Computed values

r²SCAN gives triclinic Pt7Ni4 in P-1, triclinic (remark: doubtful) a formation energy of -0.09 eV per atom.
HSE predicts that rhombohedral RbKSrCr2O8 in R3m, rhombohedral has a formation energy of -2.02 eV per atom.
BLYP predicts that tetragonal Ti2WP2 in P4/mbm, tetragonal has a formation energy of -0.70 eV per atom.
mBEEF gives hexagonal Ga2S3 (remark: doubtful: it includes the strain energy of another functional's geometry) a formation energy of -0.77 eV per atom. When Ga2S3 (Cc) is measured, the formation enthalpy is -516.3 kJ/mol, or -1.07 eV/atom (298 K).
vdW-DF2 predicts that trigonal Cd5HgSe6 in P31m, trigonal has a formation energy of -0.58 eV per atom.
HSE predicts that monoclinic Ca2Al2SiGeO8F2 in C2, monoclinic has a formation energy of -3.05 eV per atom.
r²SCAN gives Mn16SiGe in C2/m (remark: doubtful: a missing or small moment may come from starting with too little spin, or none) a formation energy of 0.38 eV per atom.
r²SCAN gives monoclinic Al4NP3 in Cm, monoclinic a formation energy of -0.78 eV per atom.